| Crystal | Symmetry | Case | Functional | Mean atomic volume [Å³/atom] |
|---|---|---|---|---|
| Sn$_{3}$S$_{5}$Se | P3m1, #156 | ε$_{biax}$ = -0.75% in the (0001) plane | PBE+D3(BJ) | 22.8 |